r2SCAN ΔSCF on r2SCAN+rVV10 geometries predicts that a C atom (in C6H18ClSb2Si2; bonded to 3 H and Si; one of 6 alike) of the adsorbed product of the step O-SbCl2* + Sb(SiMe3)3 → O-SbCl(Sb(SiMe3)2)* + SiMe3Cl (earlier: SbCl3 binds at O-H and loses Cl as HCl) on α-cristobalite SiO2(101) with 4.9 single silanols per nm² (coverage 0.61 per nm²) (remark: not checked against measurements; the product may have lower forms; less sure, as electrons probably drifted into a level that the hole pulls down) has a core-level C 1s binding-energy shift (relative to C bonded to 3 H and Si in gaseous Sb(SiMe3)3) of 0.00 eV and a final-state (screening) part of the C 1s shift (relative to C bonded to 3 H and Si in gaseous Sb(SiMe3)3) of -0.51 eV.